- tetragonal Cu2HfF8 (I422): r²SCAN+U cell volume per atom 12.7 Å³ per atom
- orthorhombic Cd2BeO3 (Pca21): r²SCAN cell volume per atom 11.1 Å³ per atom